Computed values

DFT (r2SCAN) gives Mn2P5O16 (space group P2/c, #13) (remark: the magnetic order is undecided) a net moment of 0.00 μB/atom.
the study of a defect (r2SCAN+rVV10, against HSE06's band edges) predicts that interstitial F in BaSn2S3 (space group P21/m) has a defect's formation energy in mid-gap, under the growth that favours it of 1.07 eV and an interstitial's formation energy in mid-gap, from its element of -3.25 eV.